First-principles data

RPBE predicts that B in an interstitial position in Ni in Fm3̄m, cubic (most stable configuration on the diffusion path) has a local moment on the solute of 0.0 μB and a change in the total moment from the defect of -2.5 μB.

PBEsol gives He in an interstitial position in hcp Co in P6₃/mmc, hexagonal (most stable configuration on the diffusion path) a local moment on the solute of 0.0 μB and a change in the total moment from the defect of -0.5 μB.